When hexagonal scandium oxysulfide (space group P6₃/mmc) (wavelength: 589) is calculated with HSE, the real part of the complex refractive index at 589 nm from HSE06 bands is 2.34 and the birefringence at 589 nm from the HSE06 band structure is 0.032. We ran HSE on orthorhombic CaTiO3 (space group Pnma) (wavelength: 589) and found that its real part of the complex refractive index at 589 nm from HSE06 bands is 2.22 and its birefringence at 589 nm from the HSE06 band structure is 0.004.